At the DFT-r2SCAN level, NbSb$_{3}$(PO$_{4}$)$_{6}$ (R3) shows a P–O nearest-neighbor distance of 1.49 Å, a Nb–O nearest-neighbor distance of 1.95 Å and a Sb–O nearest-neighbor distance of 1.96 Å.
At the r2SCAN+rVV10 level, Na2AuBi (Cmcm) shows a formation energy relative to the convex hull of 0.0 meV/atom, a cohesive energy of 2.57 eV per atom, a density of 7.21 g/cm3 and a formation energy per atom including spin-orbit coupling of -0.396 eV per atom.
At the r2SCAN+rVV10 level, Th$_{6}$Si$_{2}$PTe$_{3}$ (C2/m) shows a number of electrons in occupied 6d states per Th atom of 2.8, a centroid of the occupied Th 6d PDOS (E$_{F}$ = 0) of -2.84 eV, a number of electrons in occupied 5f states per Th atom of 0.5, a centroid of the occupied Th 5f PDOS (E$_{F}$ = 0) of -1.90 eV, a number of electrons in occupied 3p states per Si atom of 2.8 and a centroid of the occupied Si 3p PDOS (E$_{F}$ = 0) of -2.15 eV.
At the r2SCAN+rVV10 level, C6H12N2O8S3Zn (P21) shows an effective mass of electrons along the crystallographic b axis of 5.0 m_0 and a m$_{e}$* along a of 6.2 m_0.
According to DFT-r2SCAN, La$_{3}$Ir$_{2}$O (C2/c) has an interband contribution to ε$_{2}$ at 3 eV of 14 and an interband contribution to ε$_{2}$ at 5 eV of 9.0.
At the DFT-r2SCAN level, Co$_{3}$Ni (Pmmn) shows a colour parameter L* of 87, a CIELAB a* of -1, a colour coordinate b* of 2 and a C* of 2.
According to r2SCAN+rVV10, In$_{5}$Ga$_{2}$Bi$_{5}$ (C2/m) has an In–Ga nearest-neighbor distance of 2.84 Å, a Ga–Bi nearest-neighbor distance of 2.88 Å and a nearest-neighbour In–In distance of 3.12 Å.
According to DFT-r2SCAN, ScTiAg (P4/nmm) has a DOS(E$_{F}$) of 0.77 per eV per atom.
At the DFT-r2SCAN level, MgInGaF$_{6}$ (P312) shows a number of electrons in occupied 5s states per In atom of 1.9, an occupied In 5s band center relative to the valence band maximum of -0.84 eV, a number of electrons in occupied 5p states per In atom of 0.3, an occupied In 5p band center relative to the valence band maximum of -4.39 eV, a number of electrons in occupied 4s states per Ga atom of 0.4 and an occupied Ga 4s band center relative to the valence band maximum of -7.49 eV.
According to DFT-r2SCAN, Pd$_{3}$Ag$_{2}$Sn (Cmmm) has a modulus of rigidity of 44.7 GPa, an elastic modulus of 121 GPa, a transverse contraction ratio of 0.35, a density of 11 g/cm3, a bulk modulus of 135 GPa and a universal anisotropic index of 1.2.
According to r2SCAN+U shifted to the HSE06 gap, YUSi2O8 (I-4m2) has a refractive index at 589 nm (E ⊥ c) of 1.94 and a refractive index along the c axis at 589 nm of 2.00.
At the DFT-r2SCAN level, Sc3Ag2Al7 (R-3m) shows a modulus of rigidity of 64.9 GPa, an elastic modulus of 160 GPa, a transverse contraction ratio of 0.23, a density of 4.19 g/cm3, a bulk modulus of 98.1 GPa and a universal anisotropic index of 0.05.